First-principles data

Crystal	Symmetry	System	Functional	Remark	Result
Cs2Se	Pnma	-	PET-OMAD-S (machine-learned potential)	-	formation energy -1.09 eV per atom
Ca₂BaAs₂	Cmc2₁, #36	-	DFT-PBEsol	-	computed smallest direct gap 0.853 eV
H₃AlSe₃	P2₁2₁2₁, #19	-	DFT-PBE	-	formation energy -0.24 eV per atom
MoV₂TaO₆	R3, #146	-	DFT (r2SCAN)	-	magnetic moment 0.30 μB per atom
VGaC₂	P6₃mc, #186	-	PET-OMat-S+D3(BJ) (machine-learned potential)	without LO-TO splitting	highest zone-center phonon 855 cm⁻¹
BiAsSb₆Se₁₂	Pm, #6	+1% equibiaxial strain in (001)	PBE+D3(BJ)	-	lattice constant a 7.030 Å; lattice constant b 4.045 Å; lattice constant c 18.62 Å; density 6.202 g/cm³; mean distance to the nearest neighbour 2.797 Å; shortest distance from Bi to its first shell of neighbours 2.903 Å
ordered Ga₀.₅Al₀.₅N	P3m1, #156	P3m1 ordering, 25% unlike pairs	DFT (LDA)	-	computed band gap 2.92 eV
AlAsO4	P-421m	-	PET-OMat-S (machine-learned potential)	-	lowest optical phonon at the zone centre (negative if imaginary) -26.02 cm⁻¹
Co₃MoLi₂O₈	Cc, #9	-	PBE+U	-	formation energy -1.74 eV per atom
Ni5CuSb2	Amm2	-	MACE-MPA-0 (machine-learned potential)	-	shear modulus (Hill average) 50.45 GPa; Young's modulus (Hill average) 135.8 GPa
ordered Sn₀.₄Si₀.₆	Imm2, #44	+1% equibiaxial strain in (100)	MACE-MPA-0 (machine-learned potential)	-	volume 26.1 Å³ per atom
AlInO₃	Pm3̄m, #221	-	MACE-MPA-0 (machine-learned potential)	-	lowest optical phonon at the zone centre (negative if imaginary) -166.0 cm⁻¹
Cd₂AsPTe₆	Cm, #8	constrained to the Cd₂SbPTe₆ lattice	PBE+D3(BJ)	-	mean distance to the nearest neighbour 2.622 Å; mean distance from the As site to its 5 nearest neighbours 2.826 Å
Au2PbSnO4	P-3m1	-	MACE-MPA-0 (machine-learned potential)	-	shear modulus (Hill average) 22.96 GPa; Young's modulus (Hill average) 61.72 GPa; elastic constant C11 91.56 GPa; elastic constant C12 46.79 GPa; elastic constant C13 44.33 GPa; elastic constant C33 151.0 GPa
Sc₂YN₃	P2/m, #10	-	DFT-PBE	-	lattice constant a 5.706 Å; lattice constant b 3.296 Å; lattice constant c 8.068 Å; density 4.833 g/cm³; mean distance to the nearest neighbour 2.302 Å; β of the conventional cell 90.08 °
Zr₂PbBaO₆	Pmm2, #25	-	DFT-PBE	-	electron effective mass 0.65 electron masses